First-principles data

gallium orthophosphate in I-4 by HSE06+BSE -> median optical transition energy 10.29 eV
Sr2MnZnO2SeS in P3m1, (2,2) superlattice by HSE06 (remark: doubtful: the result may have an error that comes from the set-up or the analysis) -> photon energy at which the absorption coefficient reaches 10 μm⁻¹ 4.470 eV
MgZnC in F-43m, (1,1) superlattice by GGA-PBEsol -> signed birefringence (nε − nω) 0.000
Co2Ni2In2BiSb in Pm, (1,1) superlattice by r²SCAN -> theoretical band gap Eg 0.0 eV
Am2O2BrCl in P4mm, 1 + 1 superlattice by GGA-PBEsol -> enthalpy of formation -2.7 eV/atom
CoPdPt6Ge4 in Pm by GGA-PBEsol -> enthalpy of formation -0.3 eV/atom
FeCo3Ga2 in Cmmm by LDA (VWN) -> DOS within ~0.4 eV of EF 0.693 states/eV per atom, degree of spin polarisation around EF -14.18 %, maximum local spin moment 2.734 μ_B
aluminum arsenide in P42/mnm by r²SCAN -> enthalpy of formation -0.6 eV/atom; vs experiment: AlAs (F-43m): formation enthalpy -0.607 eV/atom
InHS in P-1 by mBEEF -> average electron effective mass 0.36 mₑ
BaCa2Mg in P4mm by GGA-PBEsol -> B0 17 GPa
La2Co2NiPt in Pmna, 2 + 2 superlattice by PET-OMat-S (machine-learned potential) -> atomic volume 20 Å^3/atom
Ga2TeSe, 2D slab, 180°-twisted bilayer, Se-on-Te stacking by r2SCAN+D3(BJ) -> theoretical band gap Eg 1.3 eV
La2VWN4 in Pmma, (2,2) superlattice by GGA-PBEsol -> enthalpy of formation -1.2 eV/atom
zirconium monotelluride in P-6m2 by GGA-PBEsol -> optical reflectance for 589 nm light 43.97 %, RI at 589 nm 3.748, extinction coefficient κ (λ = 589 nm) 2.053, RI at 193 nm 1.844, extinction coefficient κ (λ = 193 nm) 2.674
Ta4Mn3Fe in Pmmm by GGA-PBEsol -> atomic volume 14 Å^3/atom
TaSeS in R3m, (1,1) superlattice by r2SCAN+D3(BJ) -> atomic volume 21 Å^3/atom